## 2H-MoTe2, Te antisite on the Mo site (TeMo), defect formation energy minimized over growth conditions
r2SCAN+rVV10 with HSE06 band edges results
energy of formation for net charge +1 with the electron chemical potential at the VBM: 2.65 eV
energy of formation for net charge 0 with the electron chemical potential at the VBM: 2.95 eV
energy of formation for net charge -1 with the electron chemical potential at the VBM: 3.59 eV
energy of formation for net charge -2 with the electron chemical potential at the VBM: 4.77 eV

## tetragonal rutile SnO2, K substituting for Sn (KSn), defect formation energy minimized over growth conditions
r2SCAN with HSE06 band edges results
remark: further charges may be stable
formation energy (EF = Eg/2): 8.47 eV

## Eu3Y(PO4)4 (space group #8)
DFT-r2SCAN results
Bader partial charge averaged over Eu sites: 2.22 e
Bader partial charge averaged over Y sites: 2.35 e
Bader partial charge averaged over P sites: 3.88 e
Bader partial charge averaged over O sites: -1.53 e

## Mn2Se3 (space group #12)
r2SCAN+SOC results
MAE density: 0.22 MJ/m³
magnetic anisotropy energy (MAE): 0.073 meV per magnetic atom
magnetocrystalline anisotropy field μ₀H_A: 0.63 T

## K2Hg2F7 (space group Cmmm)
DFT-HSE06 results
calculated E_gap: 0.24 eV

## FeAu4 (space group #87)
r2SCAN+SOC results
MAE density: 0.87 MJ/m³
magnetic anisotropy energy (MAE): 0.45 meV per magnetic atom

## Ho5Tl3 (space group P63/mcm)
DFT-r2SCAN results
remark: 4f levels left out
energy above hull (E_hull): 12 meV/atom

## Gd4Po3S4 (space group #12)
r2SCAN+rVV10 shifted to the HSE06 gap results
α_direct at λ = 589 nm: 21 per μm

## Y2FeCoSi2 (space group #115)
r2SCAN+SOC results
MAE density: 0.12 MJ/m³
magnetic anisotropy energy (MAE): 0.041 meV per magnetic atom

## LaIrSb (space group #189)
DFT-r2SCAN results
EFG asymmetry (La): 0.26

## Pd6AuZn3 (space group P21/m)
DFT-r2SCAN results
principal EFG component Vzz at the Au site: 2.12 ×10²¹ V/m²
EFG asymmetry (Au): 0.62
size of the Au NMR quadrupolar coupling CQ: 28.0 MHz
highest Au NQR frequency: 14.9 MHz

## interface of GaN with InAlN (31.25% In), pseudomorphic on GaN(0001)
HSE06+SOC results
remark: this method failed a lab check: barrier for holes
Ev(GaN) - Ev(In0.3125Al0.6875N): 0.181 eV

## Y8AuGe5 (space group I-4)
DFT-r2SCAN results
principal EFG component Vzz at the Au site: -39.8 ×10²¹ V/m²
EFG asymmetry (Au): 0.00
size of the Au NMR quadrupolar coupling CQ: 527 MHz
highest Au NQR frequency: 263 MHz

## Bi2Te2Se on ZrNBr
HSE06 with a spin-orbit shift results
calculated Eg(ZrNBr): 2.579 eV
calculated Eg(Bi2Te2Se): 0.506 eV

## GaAl3O6 (space group #148), Si substituting for Al (SiAl), 6c site at fractional coordinates (0, 0, 0.32), growth optimized for forming this defect
r2SCAN with HSE06 band edges results
formation energy (EF = Eg/2): 0.62 eV

## TaN (space group P-62m), dilute Si solute
DFT-r2SCAN results
remark: it replaces Ta; with a chemical potential of -1.69 eV for the replaced atom
solution energy referenced to the solute's elemental chemical potential: 1.32 eV

## C6H4HgN4S2 (space group C2/c)
r2SCAN+rVV10 results
principal EFG component Vzz at the Hg site: -25.3 ×10²¹ V/m²
EFG asymmetry (Hg): 0.40
size of the Hg NMR quadrupolar coupling CQ: 237 MHz
highest Hg NQR frequency: 122 MHz

## Y2IrPtC (space group P4/mmm)
DFT-r2SCAN results
principal EFG component Vzz at the Ir site: -78.2 ×10²¹ V/m²
EFG asymmetry (Ir): 0.00
size of the Ir NMR quadrupolar coupling CQ: 1542 MHz
highest Ir NQR frequency: 771 MHz

## VTe2 (space group #160)
r2SCAN+SOC results
V orbital moment for magnetization along the a axis: 0.021 μ_B

## anhydrite (CaSO4), absolute temperature 600 K
DFT-r2SCAN results
50% thermal conductivity accumulation frequency: 90 cm⁻¹

## CaTiIrO6 (space group #163)
r2SCAN+SOC results
MAE density: 9.24 MJ/m³
magnetic anisotropy energy (MAE): 6.6 meV per magnetic atom

## Y2Co2Ni15 (space group R-3m)
r2SCAN+SOC results
MAE density: 0.27 MJ/m³
magnetic anisotropy energy (MAE): 0.023 meV per magnetic atom
magnetocrystalline anisotropy field μ₀H_A: 1.2 T
hardness parameter κ: 1.03
theoretical maximum energy product: 64 kJ/m³

## LaIrC2 (space group #38), 193Ir Mössbauer spectrum
DFT-r2SCAN results
Mössbauer quadrupole splitting of iridium: 10.37 mm/s
principal EFG component Vzz at the Ir site: 67.2 ×10²¹ V/m²
EFG asymmetry (Ir): 0.09

## Sr2Pt3Sn (space group #166)
DFT-r2SCAN results
principal EFG component Vzz at the Pt site: -15.5 ×10²¹ V/m²
EFG asymmetry (Pt): 0.21